Q: What does r²SCAN give for a freestanding nanowire (growth direction [100], diameter 0.95 nm) of IrSi (iridium monosilicide) (space group Pnma, #62) (28-atom Ir14Si14 repeat unit, axial transport at 300 K) (remark: not checked against measurements)?
A: The Sharvin conductance is 2.20 G₀, the specific ballistic conductance Gb/A is 0.238 ×10¹⁵ S/m², the area-normalized ballistic conductance relative to bulk is 1.26 and the conductivity relative to bulk at the same constant relaxation time is 0.955.

Q: What does PBEsol on rescaled r2SCAN geometries give for a freestanding nanowire (growth direction [110], diameter 0.8 nm) of IrAl (space group Pm-3m, #221) (16-atom Al8Ir8 repeat unit, axial transport at 300 K) (remark: not checked against measurements)?
A: The Sharvin conductance is 4.38 G₀, the specific ballistic conductance Gb/A is 0.671 ×10¹⁵ S/m², the area-normalized ballistic conductance relative to bulk is 2.09 and the conductivity relative to bulk at the same constant relaxation time is 1.59.

Q: What does PBEsol on rescaled r2SCAN geometries give for a free-standing 1.69 nm diameter [110] nanowire of Ir (space group Fm-3m) (43 atoms per repeat, 300 K, current along the wire) (remark: not checked against measurements; the k-mesh may miscount a channel)?
A: The Sharvin conductance is 44.4 G₀, the specific ballistic conductance Gb/A is 1.54 ×10¹⁵ S/m², the area-normalized ballistic conductance relative to bulk is 0.753 and the conductivity relative to bulk at the same constant relaxation time is 0.435.

Task: estimate the PBEsol + non-self-consistent spin-orbit coupling on rescaled r2SCAN geometries result for a freestanding nanowire (growth direction [100], diameter 0.48 nm) of RuAl (ruthenium aluminide) (space group Pm-3m, #221) (4-atom Al2Ru2 repeat unit, axial transport at 300 K) (remark: not checked against measurements).
Answer: ballistic conductance at E − EF = -0.2 eV 4.43 G₀, ballistic conductance at E − EF = -0.1 eV 4.15 G₀, ballistic conductance at E − EF = +0.1 eV 3.21 G₀ and ballistic conductance at E − EF = +0.2 eV 3.00 G₀

Q: What does PBEsol + non-self-consistent spin-orbit coupling on rescaled r2SCAN geometries give for a freestanding nanowire (growth direction [100], diameter 1.65 nm) of WSi2 (tungsten disilicide) (space group I4/mmm, #139) (51-atom W17Si34 repeat unit, axial transport at 300 K) (remark: not checked against measurements; functionals differ widely on its moments; the k-mesh may miscount a channel)?
A: The Sharvin conductance is 8.45 G₀, the specific ballistic conductance Gb/A is 0.308 ×10¹⁵ S/m², the area-normalized ballistic conductance relative to bulk is 2.35 and the conductivity relative to bulk at the same constant relaxation time is 0.628.

Q: What does RPBE on rescaled r2SCAN geometries give for a freestanding nanowire (growth direction [100], diameter 1.29 nm) of NiAl (nickel monoaluminide) (space group Pm-3m, #221) (32-atom Al16Ni16 repeat unit, axial transport at 300 K) (remark: not checked against measurements)?
A: The Sharvin conductance is 15.1 G₀, the specific ballistic conductance Gb/A is 0.861 ×10¹⁵ S/m², the area-normalized ballistic conductance relative to bulk is 0.891 and the conductivity relative to bulk at the same constant relaxation time is 0.575.

Task: estimate the RPBE on rescaled r2SCAN geometries result for a freestanding nanowire (growth direction [110], diameter 0.59 nm) of RhSi (rhodium silicide) (space group P213, #198) (14-atom Rh7Si7 repeat unit, axial transport at 300 K) (remark: not checked against measurements).
Answer: ballistic conductance at E − EF = -0.2 eV 0.587 G₀, ballistic conductance at E − EF = -0.1 eV 1.00 G₀, ballistic conductance at E − EF = +0.1 eV 1.22 G₀ and ballistic conductance at E − EF = +0.2 eV 1.44 G₀

Q: What does RPBE on rescaled r2SCAN geometries give for a freestanding nanowire (growth direction [100], diameter 1.06 nm) of Ta (tantalum) (space group Im-3m, #229) (16 atoms per unit cell, T = 300 K, transport along the wire axis) (remark: not checked against measurements; run without spin, though it may be magnetic)?
A: The Sharvin conductance is 13.5 G₀, the specific ballistic conductance Gb/A is 1.17 ×10¹⁵ S/m², the area-normalized ballistic conductance relative to bulk is 0.674 and the conductivity relative to bulk at the same constant relaxation time is 0.497.

Task: estimate the GGA-PBEsol result for a freestanding nanowire (growth direction [111], diameter 1.25 nm) of Pt (platinum) (space group Fm-3m, #225) (55 atoms per unit cell, T = 300 K, transport along the wire axis) (remark: not checked against measurements).
Answer: Sharvin conductance 8.67 G₀, specific ballistic conductance Gb/A 0.552 ×10¹⁵ S/m², area-normalized ballistic conductance relative to bulk 0.262 and conductivity relative to bulk at the same constant relaxation time 0.0779

Q: What does r²SCAN give for a freestanding nanowire (growth direction [110], diameter 1.2 nm) of RhAl (rhodium aluminide) (space group Pm-3m, #221) (36-atom Al18Rh18 repeat unit, axial transport at 300 K) (remark: not checked against measurements; a slightly lower magnetic state may exist)?
A: The ballistic conductance at E − EF = -0.2 eV is 7.00 G₀, the ballistic conductance at E − EF = -0.1 eV is 9.75 G₀, the ballistic conductance at E − EF = +0.1 eV is 9.33 G₀ and the ballistic conductance at E − EF = +0.2 eV is 6.66 G₀.

Task: estimate the r²SCAN result for a freestanding nanowire (growth direction [0001], diameter 0.65 nm) of NbSi2 (niobium disilicide) (space group P6222, #180) (15-atom Nb5Si10 repeat unit, axial transport at 300 K) (remark: not checked against measurements; partly reconstructed from the ideal cut).
Answer: ballistic conductance at E − EF = -0.2 eV 2.85 G₀, ballistic conductance at E − EF = -0.1 eV 2.87 G₀, ballistic conductance at E − EF = +0.1 eV 2.80 G₀ and ballistic conductance at E − EF = +0.2 eV 2.46 G₀

Task: estimate the RPBE on rescaled PBEsol geometries result for a freestanding nanowire (growth direction [110], diameter 0.46 nm) of Co (cobalt) (space group Fm-3m, #225) (4 atoms per unit cell, T = 300 K, transport along the wire axis) (remark: not checked against measurements).
Answer: ballistic conductance at E − EF = -0.2 eV 3.30 G₀, ballistic conductance at E − EF = -0.1 eV 3.63 G₀, ballistic conductance at E − EF = +0.1 eV 4.02 G₀ and ballistic conductance at E − EF = +0.2 eV 3.14 G₀

Task: estimate the PBEsol on rescaled r2SCAN geometries result for a freestanding nanowire (growth direction [110], diameter 0.81 nm) of CoSi (cobalt monosilicide) (space group P213, #198) (30-atom Co15Si15 repeat unit, axial transport at 300 K) (remark: not checked against measurements; very sensitive to the Fermi level).
Answer: Sharvin conductance 1.13 G₀, specific ballistic conductance Gb/A 0.171 ×10¹⁵ S/m², area-normalized ballistic conductance relative to bulk 2.25, conductivity relative to bulk at the same constant relaxation time 1.24 and relative contribution of the majority spin channel to the total ballistic conductance 54 %

Task: estimate the RPBE on rescaled r2SCAN geometries result for a freestanding nanowire (growth direction [100], diameter 0.98 nm) of TaP (tantalum phosphide) (space group I41md, #109) (16-atom Ta8P8 repeat unit, axial transport at 300 K) (remark: not checked against measurements).
Answer: ballistic conductance at E − EF = -0.2 eV 1.41 G₀, ballistic conductance at E − EF = -0.1 eV 2.28 G₀, ballistic conductance at E − EF = +0.1 eV 1.82 G₀ and ballistic conductance at E − EF = +0.2 eV 4.12 G₀

Q: What does r²SCAN give for a freestanding nanowire (growth direction [100], diameter 0.46 nm) of Ag (silver) (space group Fm-3m, #225) (4 atoms per unit cell, T = 300 K, transport along the wire axis) (remark: not checked against measurements)?
A: The ballistic conductance at E − EF = -0.2 eV is 2.97 G₀, the ballistic conductance at E − EF = -0.1 eV is 3.00 G₀, the ballistic conductance at E − EF = +0.1 eV is 3.00 G₀ and the ballistic conductance at E − EF = +0.2 eV is 3.04 G₀.

Q: What does RPBE on rescaled r2SCAN geometries give for a free-standing 1.71 nm diameter [110] nanowire of Mo (space group Im-3m) (65 atoms per repeat, 300 K, current along the wire) (remark: not checked against measurements; the k-mesh may miscount a channel)?
A: The Sharvin conductance is 14.0 G₀, the specific ballistic conductance Gb/A is 0.467 ×10¹⁵ S/m², the area-normalized ballistic conductance relative to bulk is 0.400 and the conductivity relative to bulk at the same constant relaxation time is 0.128.

Q: What does PBEsol + non-self-consistent spin-orbit coupling on rescaled r2SCAN geometries give for a free-standing 1.28 nm diameter [110] nanowire of TaAs (space group I41md) (36 atoms per repeat, as Ta18As18, 300 K, current along the wire) (remark: not checked against measurements; partly reconstructed from the ideal cut; the k-mesh may miscount a channel)?
A: The ballistic conductance at E − EF = -0.2 eV is 4.97 G₀, the ballistic conductance at E − EF = -0.1 eV is 4.60 G₀, the ballistic conductance at E − EF = +0.1 eV is 3.82 G₀ and the ballistic conductance at E − EF = +0.2 eV is 2.87 G₀.

Q: What does RPBE on rescaled r2SCAN geometries give for a freestanding nanowire (growth direction [111], diameter 0.99 nm) of Au (gold) (space group Fm-3m, #225) (31 atoms per unit cell, T = 300 K, transport along the wire axis) (remark: not checked against measurements)?
A: The ballistic conductance at E − EF = -0.2 eV is 3.79 G₀, the ballistic conductance at E − EF = -0.1 eV is 6.69 G₀, the ballistic conductance at E − EF = +0.1 eV is 6.32 G₀ and the ballistic conductance at E − EF = +0.2 eV is 5.99 G₀.

Q: What does PBEsol on rescaled r2SCAN geometries give for a free-standing 1.65 nm diameter [111] nanowire of W (space group Im-3m) (37 atoms per repeat, 300 K, current along the wire) (remark: not checked against measurements)?
A: The Sharvin conductance is 29.4 G₀, the specific ballistic conductance Gb/A is 1.07 ×10¹⁵ S/m², the area-normalized ballistic conductance relative to bulk is 1.12 and the conductivity relative to bulk at the same constant relaxation time is 0.766.

Task: estimate the r²SCAN result for a freestanding nanowire (growth direction [100], diameter 0.8 nm) of MoSi2 (molybdenum disilicide) (space group I4/mmm, #139) (12-atom Mo4Si8 repeat unit, axial transport at 300 K) (remark: not checked against measurements; another spin state competes).
Answer: ballistic conductance at E − EF = -0.2 eV 4.37 G₀, ballistic conductance at E − EF = -0.1 eV 3.34 G₀, ballistic conductance at E − EF = +0.1 eV 3.49 G₀ and ballistic conductance at E − EF = +0.2 eV 3.84 G₀

Q: What does r²SCAN give for a free-standing 0.75 nm diameter [111] nanowire of PtAl (space group P213) (26 atoms per repeat, as Al13Pt13, 300 K, current along the wire) (remark: not checked against measurements; partly reconstructed from the ideal cut; very sensitive to the Fermi level)?
A: The Sharvin conductance is 2.15 G₀, the specific ballistic conductance Gb/A is 0.373 ×10¹⁵ S/m², the area-normalized ballistic conductance relative to bulk is 1.85 and the conductivity relative to bulk at the same constant relaxation time is 1.14.

Q: What does PBEsol + non-self-consistent spin-orbit coupling on rescaled r2SCAN geometries give for a freestanding nanowire (growth direction [10-10], diameter 0.55 nm) of Os (osmium) (space group P63/mmc, #194) (8 atoms per unit cell, T = 300 K, transport along the wire axis) (remark: not checked against measurements; functionals differ widely on its moments; its moments gain little, and may vanish with more k-points)?
A: The ballistic conductance at E − EF = -0.2 eV is 2.31 G₀, the ballistic conductance at E − EF = -0.1 eV is 3.13 G₀, the ballistic conductance at E − EF = +0.1 eV is 4.81 G₀ and the ballistic conductance at E − EF = +0.2 eV is 4.14 G₀.

Task: estimate the PBEsol on rescaled r2SCAN geometries result for a freestanding nanowire (growth direction [110], diameter 0.48 nm) of Cu (copper) (space group Fm-3m, #225) (4 atoms per unit cell, T = 300 K, transport along the wire axis) (remark: not checked against measurements).
Answer: ballistic conductance at E − EF = -0.2 eV 2.97 G₀, ballistic conductance at E − EF = -0.1 eV 3.00 G₀, ballistic conductance at E − EF = +0.1 eV 3.00 G₀ and ballistic conductance at E − EF = +0.2 eV 3.00 G₀

Task: estimate the PBEsol + non-self-consistent spin-orbit coupling on rescaled r2SCAN geometries result for a freestanding nanowire (growth direction [111], diameter 0.6 nm) of Mo3Al (space group Pm-3n, #223) (16-atom Al4Mo12 repeat unit, axial transport at 300 K) (remark: not checked against measurements; functionals differ widely on its moments; its moments gain little, and may vanish with more k-points; run without spin, though it may be magnetic).
Answer: Sharvin conductance 0.827 G₀, specific ballistic conductance Gb/A 0.229 ×10¹⁵ S/m², area-normalized ballistic conductance relative to bulk 0.465 and conductivity relative to bulk at the same constant relaxation time 0.0924